Computed values

gas-phase dissociative ionization e⁻ + InMe(OH2) → In(OH2) + CH3⁺ + 2 e⁻
functional: r2SCAN-D4//ωB97X-D3(BJ)
remark: not checked against measurements
minimum energy thermochemically required for the reaction at 0 K: 12.27 eV

the gas-phase dissociative electron attachment e⁻ + SiCl(OH)3 → SiCl(OH)2⁻ + OH
functional: B2GP-PLYP-D3(BJ)//ωB97X-D3(BJ)
remark: not checked against measurements
minimum energy thermochemically required for the reaction at 0 K: 3.75 eV

gas-phase dissociative ionization e⁻ + ZnCpEt → ZnEt⁺ + Cp + 2 e⁻
functional: B2GP-PLYP-D3(BJ)//ωB97X-D3(BJ)
remark: not checked against measurements
minimum energy thermochemically required for the reaction at 0 K: 9.99 eV

gas-phase dissociative electron attachment e⁻ + NEt → CH3CHN + H⁻, parent molecule: ethylnitrene
functional: ωB97M-V//ωB97X-D3(BJ)
remark: not checked against measurements
minimum energy thermochemically required for the reaction at 0 K: 0.51 eV